Computed values

Within PET-OMat-S (machine-learned potential), the monoclinic FeSbSe(100) surface in P2_1/c (11.3 Å thick film) is found to have a surface energy of 0.86 J/m2.
Within HISS+SOC, the orthorhombic Ca2CdAsBi(100) surface in Cmc2_1 (4.5 Å thick film) is found to have a computed smallest direct gap of 0.610 eV.
A (010) film of Ag2SnSe3 (roughly 13 Å in thickness, a {110} face of the cubic parent, outermost selenium substituted with sulfur) was studied in HSE, where its computed smallest direct gap equals 0.363 eV.
A neutral sulfur-on-carbon antisite (S(C)) in hexagonal Ti4GaC2S in P-6m2 (cell size N_atoms = 32) was studied in r²SCAN, where its density of states within about 0.4 eV of the Fermi level equals 0.347 states/eV per atom.
The neutral tellurium self-interstitial (Te(i)) in trigonal HfPtPd2Te8 in P3m1 (36 atoms per supercell, pure elements as reference) was studied in r2SCAN+SOC (remark: doubtful: it includes the strain energy of another functional's geometry), where its formation energy equals 1.10 eV.
A molybdenum-on-aluminum substitution (Mo(Al)) in 211 MAX phase V2AlC (site fraction 1/8) was studied in HISS, where its density of states within about 0.4 eV of the Fermi level equals 0.421 states/eV per atom.
tetragonal Tl2ZnSnSe4 in I-42m was studied in HSE, where its computed band gap equals 1.12 eV.
Measurements on Zr2Si (I4/mcm) find a = 6.609, c = 5.298 Å (C16). Within r²SCAN, tetragonal Zr2Si in I4/mcm is found to have a lattice constant a of 6.628 Å and a lattice constant c of 5.299 Å.
A neutral nickel vacancy defect (Vac(Ni)) (11-fold site) in orthorhombic Ni8InSn2 in Immm (33 atoms per supercell, pure elements as reference) was studied in SevenNet-0 (machine-learned potential), where its formation energy equals 0.61 eV.
Within HISS, the scheelite-type LuPO4(001) surface (5.5 Å thick film) is found to have an electron affinity of 1.80 eV.
the tetragonal Co2PdAl3(110) surface in P4/mmm (5.9 Å thick film) was studied in r²SCAN, where its magnetic moment equals 0.29 μB/atom.
Within PBEsol+D3(BJ)-ATM, the tetragonal U2SbN2(100) surface in I4/mmm (5.7 Å thick film) is found to have a magnetic moment of 0.72 μB/atom.
When Ga0.5In0.5As (alloy, F-43m) is measured, the band gap is 0.72 eV (polycrystal, 300 K, direct, n = 5e16 to 2.5e18 cm-3, photoconductivity). orthorhombic InGaAs2 in Pmm2 was studied in HSE, where its computed widest gap near the Fermi level equals 0.694 eV and its computed gap between filled and empty levels equals 0.694 eV.
the orthorhombic In4AlPSb4(100) surface in Imm2 (8.9 Å thick film) was studied in HSE, where its electron affinity equals 3.67 eV.
Within r2SCAN+SOC, cubic Ti4Cu3O12 in Im-3 is found to have a density of states within about 0.4 eV of the Fermi level of 0.300 states/eV per atom.
Within HSE, the (010) surface of Au3In4Sb2 in Immm (9.4 Å film) is found to have a density of states within about 0.2 eV of the Fermi level of 0.309 states/eV per atom.